Simulation summary

1. amorphous TiO2 with 4.1 OH per 100 Å² of surface, reaction MoCl5 → MoCl4* + Cl* at a full inhibitor layer of aniline (bound by aniline + OH* → C6H6N* + H2O; 2.7 per nm²), less one molecule per cell,, cell footprint 1.46 nm²: rev-vdW-DF2//r2SCAN+rVV10 (remark: not checked against measurements; one patch of a glass that a learned potential made) apparent barrier (transition state vs. separated reactants) -0.49 eV, barrier height measured from the adsorbed state 1.06 eV, inhibitor-induced shift in transition-state energy (inhibited minus uninhibited surface, each at its best site) 0.62 eV, energy of the adsorbed products relative to the separated reactants -1.09 eV
2. amorphous SiO2 with 4.1 OH per 100 Å² of surface, reaction O-[C5H13O2Si]* + HfCp2Me2 → O-Hf(C5H5)2Me* + [C5H13O2Si]Me (HfCp2Me2 = bis(cyclopentadienyl)dimethylhafnium) at a full inhibitor layer of trimethoxy(propyl)silane (bound by Si(nPr)(OMe)3 + H* → SiC5H13O2* + CH4O; 2.8 per nm²), less one molecule per cell,, cell footprint 1.45 nm²: r2SCAN+rVV10 (remark: not checked against measurements; a higher saddle may lie on the way; from a constrained structure, not a true saddle; one patch of a glass that a learned potential made; the slab has a lower form) apparent barrier (transition state vs. separated reactants) 1.52 eV, barrier height measured from the adsorbed state 2.29 eV
3. bare W(110), reaction Ru(dmpd)2 → C14H21Ru* + H* (by C-H scission; Ru(dmpd)2 = bis(2,4-dimethylpentadienyl)ruthenium), 1.13 nm² cell: r2SCAN+rVV10 (remark: this method missed its lab check on barriers; crowded by its periodic images) apparent barrier (transition state vs. separated reactants) -4.95 eV
4. Si(111) surface with each topmost Si atom bonded to one H atom, etch step (*Si)3SiH + I(g) → (*Si)3Si• + HI(g) (I• taking H), computational cell spanning 1.15 nm² in the surface plane: HSE06-D3(BJ)//r2SCAN+rVV10 with a CCSD(T) cluster correction (remark: this method missed its lab check on barriers; semilocal DFT tends to lower or remove radicals' barriers; the saddle may be that of another motion; without the halogen atom's spin-orbit coupling) E(TS) − E(separated reactants) -0.03 eV
5. bare Cu(111) slab, reaction [C5H9O2]* + HfCp(NMe2)3 → NMe2* + [C5H9O2]Hf(C5H5)(NMe2)2* (HfCp(NMe2)3 = (cyclopentadienyl)tris(dimethylamido)hafnium) at a full inhibitor layer of pivalic acid (bound by tBuCOOH → C5H9O2* + ½ H2; 3.4 per nm²), less one molecule per cell,, cell footprint 1.48 nm²: r2SCAN+rVV10 (remark: not checked against measurements; a lower path may exist) apparent barrier (transition state vs. separated reactants) 0.33 eV, barrier height measured from the adsorbed state 1.66 eV
6. bare Ru(0001) slab, reaction Ru(chd)(CO)3 → C9H7O3Ru* + H* (by C-H scission; Ru(chd)(CO)3 = tricarbonyl(1,3-cyclohexadiene)ruthenium) at a full inhibitor layer of butanal (bound by butanal → C4H7O* + ½ H2; 3.8 per nm²), cell footprint 1.57 nm²: optB88-vdW//r2SCAN+rVV10 (remark: not checked against measurements; the inhibitors move aside, over an unknown barrier) apparent barrier (transition state vs. separated reactants) 0.36 eV, barrier height measured from the adsorbed state 1.23 eV, inhibitor-induced shift in transition-state energy (inhibited minus uninhibited surface, each at its best site) 2.50 eV
7. clean TiSi2(001) with the C54 structure, reaction Hf(NMe2)4 → Hf(NMe2)3* + NMe2* (Hf(NMe2)4 = tetrakis(dimethylamido)hafnium) at a full inhibitor layer of butanethiol (bound by BuSH → C4H9S* + H*; 5.1 per nm²), cell footprint 1.57 nm²: r2SCAN+rVV10 (remark: not checked against measurements; a surface atom is drawn up, over an unknown barrier; from a constrained structure, not a true saddle; includes a rearrangement of the surface; other bonds change too; the inhibitors move aside, over an unknown barrier; the slab has a lower form) apparent barrier (transition state vs. separated reactants) 3.10 eV, barrier height measured from the adsorbed state 3.69 eV, inhibitor-induced shift in transition-state energy (inhibited minus uninhibited surface, each at its best site) 5.92 eV
8. clean TiN(100), reaction Mo(PhEt)2 → C16H19Mo* + H* (by C-H scission, on the surface's metal atoms; Mo(PhEt)2 = bis(ethylbenzene)molybdenum) at a full inhibitor layer of trimethoxy(propyl)silane (bound by Si(nPr)(OMe)3 → SiC5H13O2* + CH3O*; 1.7 per nm²), cell footprint 1.78 nm²: r2SCAN+rVV10 (remark: not checked against measurements; an unconfirmed saddle) apparent barrier (transition state vs. separated reactants) 1.57 eV, barrier height measured from the adsorbed state 2.20 eV, inhibitor-induced shift in transition-state energy (inhibited minus uninhibited surface, each at its best site) 1.64 eV
9. amorphous ZrO2, reaction Zr-O + NH3 → Zr-NH2 + H-O of one molecule with one Zr-O bond, at one 2.05 Å bond picked as typical, with the attacked Zr bonded to 7 O, and the leaving O to 3 Zr at angles of 98° and 140° to the bond: PBE0-D3(BJ) on r2SCAN+rVV10 geometries (remark: barely checked against measurements; a learned potential made the glass; other bonds change too; probably about 0.2 eV too low, to judge by coupled cluster on molecules; the search is unsure in glasses with a metal; the attacked bond doesn't fully break; includes a lasting rearrangement of the glass) reaction barrier measured from the free molecule and the empty glass 2.37 eV
10. amorphous SiBCN with 8% H (modelled as Si28B24N54C8H10), reaction B-C + H2O → B-OH + H-C of one molecule with one B-C bond, at one 1.55 Å bond picked as typical, with the attacked B bonded to 2 N and 1 C, and the leaving C to 2 B and 2 Si at angles of 99°, 111° and 118° to the bond: r2SCAN on r2SCAN+rVV10 geometries (remark: barely checked against measurements; the glass is a bond-switching model; this glass's gap and easiest reactions may be those of defects; probably about 0.2 eV too low, to judge by coupled cluster on molecules) reaction barrier measured from the free molecule and the empty glass 1.61 eV, transition-state energy above the molecule's lowest state beside the bond 2.05 eV
11. amorphous HfO2 with 6.7 OH per nm², reaction O-H* + WCl5 → O-WCl4* + HCl, 1.19 nm² cell: ωB97M-V//r2SCAN+rVV10 (remark: r2SCAN+rVV10 missed its lab check on barriers; a higher saddle may lie on the way; one patch of a glass that a learned potential made; other bonds change too; the saddle may be that of another motion) apparent barrier (transition state vs. separated reactants) -2.28 eV
12. non-crystalline Si3N4 with 4.3 surface NH2 and 4.3 surface NH per square nanometer, reaction RuO4 → RuO4* (in which the surface's Si-N bond parts) at a full inhibitor layer of 1,2,4-triazole (bound by triazole + NH2* → C2H2N3* + NH3; 3.4 per nm²), cell footprint 1.16 nm²: r2SCAN+rVV10 (remark: not checked against measurements; a structure isn't fully relaxed; from a constrained structure, not a true saddle; its edge-sharing tetrahedra may be unusually reactive; one patch of a glass that a learned potential made; the slab has a lower form) apparent barrier (transition state vs. separated reactants) 2.59 eV, barrier height measured from the adsorbed state 3.27 eV, inhibitor-induced shift in transition-state energy (inhibited minus uninhibited surface, each at its best site) 2.19 eV
13. amorphous Al2O3 with 7.2 OH per nm², reaction [CHO2]* + MoO2Cl2 → Cl* + [CHO2]MoO2Cl* at a full inhibitor layer of HCOOH (bound by HCOOH + OH* → CHO2* + H2O; 4.5 per nm²), 1.11 nm² cell: HSE06-D3(BJ)//r2SCAN+rVV10 (remark: not checked against measurements; an unconfirmed saddle; one patch of a glass that a learned potential made; the slab has a lower form) apparent barrier (transition state vs. separated reactants) 0.37 eV, barrier height measured from the adsorbed state 1.47 eV
14. amorphous InGaZnO4 with 6.9 OH per 100 Å² of surface, reaction O-H* + Hf(NMe2)4 → O-Hf(NMe2)3* + HNMe2 (Hf(NMe2)4 = tetrakis(dimethylamido)hafnium) at a full inhibitor layer of aniline (bound by aniline + OH* → C6H6N* + H2O; 4.3 per nm²), less one molecule per cell,, cell footprint 1.16 nm²: rev-vdW-DF2//r2SCAN+rVV10 (remark: not checked against measurements; one patch of a glass that a learned potential made; the slab has a lower form) apparent barrier (transition state vs. separated reactants) 0.23 eV, barrier height measured from the adsorbed state 1.04 eV, inhibitor-induced shift in transition-state energy (inhibited minus uninhibited surface, each at its best site) 1.86 eV, energy of the adsorbed products relative to the separated reactants -0.44 eV, overall energy change of reaction from isolated reactants to isolated products -0.58 eV
15. bare Mo(110) slab, reaction [C4H7O]* + Mo(CO)6 → [C4H7O]Mo(CO)5* + CO at a full inhibitor layer of butanal (bound by butanal → C4H7O* + ½ H2; 5.9 per nm²), less one molecule per cell,, cell footprint 1.54 nm²: optB88-vdW//r2SCAN+rVV10 (remark: not checked against measurements; a higher saddle may lie on the way; an unconfirmed saddle) apparent barrier (transition state vs. separated reactants) 2.01 eV, barrier height measured from the adsorbed state 2.56 eV
16. Cu2O(100) slab with 5.6 bridge-bonded OH per nm² (native Cu oxide model), reaction MoCl5 → MoCl4* + Cl*, cell footprint 1.43 nm²: r2SCAN+rVV10 (remark: this method missed its lab check on barriers; a lower path may exist; a spin crossing wasn't calculated) apparent barrier (transition state vs. separated reactants) -2.23 eV